First-principles data

α-cristobalite SiO2(101) with 4.9 single silanols per nm², reaction O-SiH3* + AcOH → O-SiH2(OAc)* + H2 (co-reactant's ligand exchange; following O-H* + SiH3(NiPr2) → O-SiH3* + HNiPr2; the grafted Si is bonded to one O of the surface), 1.63 nm² cell
functional: transition-state theory on RPBE//r²SCAN+rVV10
remark: r2SCAN+rVV10 missed its lab check on barriers
common logarithm of the reaction rate in s⁻¹ per open site under 1 Torr of reactant gas at 100 °C: -15.3
common logarithm of the reaction rate in s⁻¹ per open site under 1 Torr of reactant gas at 200 °C: -12.2
common logarithm of the reaction rate in s⁻¹ per open site under 1 Torr of reactant gas at 300 °C: -10.1
common logarithm of the reaction rate in s⁻¹ per open site under 1 Torr of reactant gas at 400 °C: -8.7
log_10 k(100 °C) for barrier crossing by the adsorbed reactant (k in s⁻¹): -6.2
log_10 k(200 °C) for barrier crossing by the adsorbed reactant (k in s⁻¹): -2.5